DFT results

compound, symmetry, system, functional, remark, E_f [eV]
ordered Sn0.5GeSi1.5N4, R-3m, "neutral N vacancy defect (next to 1 Ge and 3 Si), 28-atom supercell, referenced to the pure elements", MS1, doubtful: it includes the strain energy of another functional's geometry, 3.70
Ga2CoIr, Fm-3m, "neutral Ir-on-Ga antisite defect, 32-atom supercell, referenced to the pure elements", PET-OMat-S (machine-learned potential), -, 1.66
AgLaSeTe, R-3m, "neutral Se interstitial, 32-atom supercell, referenced to the pure elements", PET-MAD-S 1.6 (machine-learned potential), -, 0.51
Ni3GeSi2, P21/m, "neutral Ge vacancy, 24-atom cell, from the pure elements", TM, doubtful: it includes the strain energy of another functional's geometry, 1.83